First-principles data

With DFT-PBEsol, we obtain for ordered Hf0.375Zr0.625N (space group P-1, #2) a density of states within about 0.4 eV of the Fermi level of 0.304 states/eV per atom. With DFT-r2SCAN, we obtain for MnRuNiGa (space group F-43m, #216) a density of states within about 0.4 eV of the Fermi level of 0.466 states/eV per atom, a spin polarisation near the Fermi level of 69.96 %, a largest spin moment on one atom of 3.536 μB and an orbital moment of the most magnetic element of 0.029 μB. Calculations on the (110) facet of Ba2IrAuGe (space group P4/nmm, #129) (slab thickness = 6.5 Å) with DFT-r2SCAN yield a work function of 2.38 eV. Calculations on WMo2CrN4 (space group P-6m2) with optB88-vdW+U yield a density of states within about 0.4 eV of the Fermi level of 0.532 states/eV per atom.